Simulation summary

Within r²SCAN, CaSn(SO₄)₃ in R3c is found to have an electron density of states mass of 0.46 m_e, an effective density of conduction states at 300 K of 7.9e+18 per cm³, a distance to the next conduction band of 2.56 eV, a hole mass of 12 m_e, a hole density of states mass of 13 m_e and an effective density of valence states at 300 K of 1.2e+21 per cm³.
C6H2Cl4InN2S4 in Cmcm was studied in r2SCAN+rVV10, where its electron density of states mass equals 5.2 m_e, its effective density of conduction states at 300 K equals 3e+20 per cm³, its distance to the next conduction band of its spin equals 0.00 eV, its hole mass equals 13 m_e, its hole density of states mass equals 10 m_e and its effective density of valence states at 300 K equals 8.4e+20 per cm³.
Rb₃Cu₂MgCl₉ in P3̄m1 was studied in r²SCAN, where its electron density of states mass equals 1.6 m_e, its effective density of conduction states at 300 K equals 4.9e+19 per cm³, its distance to the next conduction band of its spin equals 0.00 eV, its hole mass equals 1.6 m_e, its hole density of states mass equals 2.2 m_e and its effective density of valence states at 300 K equals 8.4e+19 per cm³.
MgMnTi(PO4)3 in Cc was studied in r2SCAN+U, where its electron density of states mass equals 2.6 m_e, its effective density of conduction states at 300 K equals 1e+20 per cm³, its distance to the next conduction band of its spin equals 0.35 eV, its distance to the conduction bottom of the other spin equals 1.02 eV, its hole mass equals 3.2 m_e and its hole density of states mass equals 2.3 m_e.
CuSbOSe in Pmc2₁ was studied in r²SCAN, where its electron density of states mass equals 0.61 m_e, its effective density of conduction states at 300 K equals 1.2e+19 per cm³, its distance to the next conduction band equals 0.12 eV, its hole mass equals 1.5 m_e, its hole density of states mass equals 1.4 m_e and its effective density of valence states at 300 K equals 4.1e+19 per cm³.
FeGeO3 in C2/c was studied in r2SCAN+U, where its electron density of states mass equals 0.37 m_e, its effective density of conduction states at 300 K equals 5.7e+18 per cm³, its distance to the next conduction band of its spin equals 1.54 eV, its hole density of states mass equals 25 m_e, its effective density of valence states at 300 K equals 3.1e+21 per cm³ and its distance to the next valence band of its spin equals 0.00 eV.
Within r2SCAN+rVV10, C12H15F3N4O2Sn in P-1 is found to have an electron density of states mass of 7.9 m_e, an effective density of conduction states at 300 K of 5.6e+20 per cm³, a distance to the next conduction band of 0.08 eV, a hole mass of 10 m_e, a hole density of states mass of 6.9 m_e and an effective density of valence states at 300 K of 4.6e+20 per cm³.
Within r2SCAN+rVV10, Ba₃Hf₂Se₇ in I4/mmm is found to have an electron density of states mass of 0.64 m_e, an effective density of conduction states at 300 K of 1.3e+19 per cm³, a distance to the next conduction band of 0.06 eV, a hole mass of 0.87 m_e, a hole density of states mass of 1.6 m_e and an effective density of valence states at 300 K of 4.9e+19 per cm³.
C₃H₉ClN₄O₇ in P1̄ was studied in r2SCAN+rVV10, where its electron density of states mass equals 12 m_e, its effective density of conduction states at 300 K equals 1e+21 per cm³, its distance to the next conduction band equals 0.00 eV, its hole density of states mass equals 25 m_e, its effective density of valence states at 300 K equals 3.2e+21 per cm³ and its distance to the next valence band equals 0.03 eV.
Within r²SCAN, LaNpN3 in Imma is found to have an electron density of states mass of 1.0 m_e, an effective density of conduction states at 300 K of 2.7e+19 per cm³, a distance to the next conduction band of its spin of 0.02 eV, a hole mass of 0.92 m_e, a hole density of states mass of 0.98 m_e and an effective density of valence states at 300 K of 2.4e+19 per cm³.
LaOSe in Cmce was studied in r²SCAN, where its electron density of states mass equals 4.9 m_e, its effective density of conduction states at 300 K equals 2.7e+20 per cm³, its distance to the next conduction band equals 0.00 eV, its hole mass equals 0.58 m_e, its hole density of states mass equals 1.4 m_e and its effective density of valence states at 300 K equals 4.2e+19 per cm³.
Within r²SCAN, vanadyl phosphate in P4₂/mbc is found to have an electron density of states mass of 3.4 m_e, an effective density of conduction states at 300 K of 1.6e+20 per cm³, a distance to the next conduction band of 0.03 eV, a hole mass of 7.1 m_e, a hole density of states mass of 10 m_e and an effective density of valence states at 300 K of 7.9e+20 per cm³.